According to PET-OMAD-S (machine-learned potential), a neutral missing C atom (v_C) (next to 3 Nb and 3 Ta) in titanium tantalum niobium carbide (Ti2TaNbC2) (#156) (48-atom host supercell, chemical potentials taken from the elemental phases) has an energy of formation of 2.57 eV.

According to mBEEF, a neutral missing O atom (v_O) (site 9 of 12) in MoO3 (molybdenum(VI) oxide) (#1) (32-atom simulation cell, Mo-rich chemical potentials) (remark: doubtful: it includes the strain energy of another functional's geometry) has an energy of formation of 0.94 eV.

At the optB88-vdW level, a neutral missing Ti atom (v_Ti) in barium titanium nitride (BaTiN2) (#129) (32-atom host supercell, chemical potentials taken from the elemental phases) (remark: doubtful: it includes the strain energy of another functional's geometry) shows an energy of formation of 9.93 eV.

At the DFT-HSE06 level, a neutral missing O atom (v_O) (site 3 of 8) in magnesium zinc oxide (Mg3Zn5O8) (#160) (48-atom host supercell, chemical potentials taken from the elemental phases) (remark: doubtful: it includes the strain energy of another functional's geometry) shows an energy of formation of 6.42 eV.

According to optB88-vdW, a neutral missing In atom (v_In) (3-fold site) in IrIn3 intermetallic (#63) (24-atom simulation cell, In-rich chemical potentials) (remark: doubtful: it includes the strain energy of another functional's geometry) has an energy of formation of 1.20 eV.

According to r2SCAN+rVV10, a neutral Al antisite on the In site (Al_In) (site 2 of 6) in In3AlNP3 (#8) (48-atom host supercell, chemical potentials taken from the elemental phases) (remark: doubtful: it includes the strain energy of another functional's geometry) has an energy of formation of -0.98 eV.

At the DFT-HSE06 level, a neutral missing Cu atom (v_Cu) in Sc4Cu2ZnAl intermetallic (#166) (32-atom host supercell, chemical potentials taken from the elemental phases) (remark: doubtful: it includes the strain energy of another functional's geometry) shows an energy of formation of 1.47 eV.

At the DFT-r2SCAN level, a neutral missing Cu atom (v_Cu) in cesium copper sulfide (CsCu4S3) (#123) (32-atom host supercell, chemical potentials taken from the elemental phases) shows an energy of formation of 0.34 eV.